Compound, Space group, Functional, Result
Ba2SiO3(CN2), P-62m, PBE0, computed energy band gap 5.26 eV
NiBeSi, Pnma, "r2SCAN, from the optical spectrum", intraband plasma frequency 4.42 eV
MgGaAsS, R3m, HSE06, computed energy band gap 1.96 eV
Ag2HgSiS4, I-4, HSE06, computed energy band gap 1.94 eV